DFT results

| compound | symmetry | system | functional | remark | result |
|---|---|---|---|---|---|
| RuSi | Pm-3m | interstitial Ru | PBEsol + dilute-defect thermodynamics | not checked against measurements; a host atom left its site as it relaxed; may not be converged with the cell's size | E_f,eff (low T, stoichiometric composition) 8.54 eV |
| sinoite (Si2N2O) | - | Si-site Al, net spin 1 μB at charge 0 and 0 μB at charge -1 | DD-r²SCAN | - | ΔQ in the one-dimensional configuration coordinate diagram (0/-1) 1.33 amu^½ Å; maximum ionic displacement between the 0 and -1 charge states 0.12 angstrom |
| solid Zr(C14H20OSi2)Br2 (C14H20OSi2 has SMILES C[Si](C)(O[Si](C)(C)[c-]1cccc1)[c-]1cccc1) | - | molecular crystal, space group P21/c, 4 formula units per primitive cell | r²SCAN+rVV10//rev-vdW-DF2 | the same calculation in rev-vdW-DF2 missed its lab check on differences between like compounds | electronic energy change on sublimation (no vibrational terms) 144.2 kJ/mol; Δ_subH at 298 K (approximated by static Δ_subE − 2RT) 139.2 kJ/mol |
| cleavage of the TaCl2–Cl bond in gas-phase TaCl3 | - | - | ωB97M-V//ωB97X-D3(BJ) | not checked against measurements; a ground state's spin is unsure; spin-contaminated | dissociation energy at 0 K 4.96 eV |